Simulation summary

1. amorphous InGaO_x (In/Ga = 1/5), O atom (neighbours Ga at 1.86 Å (which has 4 O), Ga at 1.91 Å (4 O), Ga at 2.03 Å (4 O); 1.69 Å from the defect) at an O vacancy (charge +2; the missing O was bonded to 3 Ga; nearest metals Ga at 2.2 Å, Ga at 2.3 Å, Ga at 2.3 Å, Ga at 3.4 Å and In at 3.4 Å): LAK on r²SCAN geometries (remark: such values missed their lab check; a learned potential made the glass) ¹⁷O quadrupole coupling constant (C_Q) 5.29 MHz, asymmetry parameter η of the electric field gradient tensor 0.28